ruthenium(0001) carrying a quarter monolayer of oxygen in hcp hollows, (2×2), band of the antisymmetric deformation of CH3 bonded to C (the higher in wavenumber of 2 such; 3 modes per cell) at the reacting site after the step ZnEt2 → ZnEt* + Et*, supercell cross-section 1.0 nm² | rev-vdW-DF2 (remark: not checked against measurements; the product may have lower forms) | IR intensity per cell with the field normal to the surface 0.6 km/mol
hydroxylated monoclinic HfO2(-111) with terminal and bridging OH densities of 2.3 and 2.3 nm⁻² respectively, band of the bend of OH bonded to two Hf (the 3rd highest in wavenumber of 4 such; one mode per cell) at the reacting site after the step O-H* + RuCp2 → O-Ru(C5H5)* + CpH, supercell cross-section 1.3 nm² | rev-vdW-DF2 (remark: not checked against measurements; the product may have lower forms) | IR intensity per cell with the field normal to the surface 5.2 km/mol
a-InGaZnO4 surface at a coverage of 6.9 OH/nm², band of the antisymmetric Si-H stretch of SiH2 bonded to two O (one mode per cell) at the reacting site after the step O-SiH3* + H2O → O-SiH2(OH)* + H2 (earlier: SiH3(NiPr2) binds at O-H and loses NiPr2 as HNiPr2), supercell cross-section 1.2 nm² | PBEsol (remark: not checked against measurements; one small patch, and a learned potential made the glass; the product may have lower forms) | IR intensity per cell with the field normal to the surface 60 km/mol
β-Si3N4(0001) surface terminated with 6.0 NH2 and 6.0 NH per nm², band of the symmetric N-H stretch of weakly hydrogen-bonded NH2 bonded to Si (2 modes per cell) at the reacting site after the step N-H* + HfBr4 → N-HfBr3* + HBr, supercell cross-section 1.5 nm² | PBEsol (remark: not checked against measurements; the product may have lower forms; rough, from few k-points) | IR band intensity per simulation cell (sum over both field directions parallel to the surface) 790 km/mol